{"compound": "Cs3OI", "space_group": "P63/mmc", "method": "rSCAN", "electron effective mass m* [m_e]": 0.35}
{"compound": "t-ZrO₂", "method": "PBE", "electron effective mass m* [m_e]": 0.81}
{"compound": "GaAl₃PSb₂As", "space_group": "Pm, No. 6", "method": "PBE+D4", "electron effective mass m* [m_e]": 0.17}
{"compound": "W₂MoS₅Te", "space_group": "Cm, No. 8", "method": "GLLB-SC", "remark": "doubtful", "electron effective mass m* [m_e]": 0.62}